{"formula": "ordered InTe0.5Se0.5", "sg": "No. 123", "xc": "MACE-MPA-0 (machine-learned potential)", "θ_D from the mean sound velocity [K]": 172.1}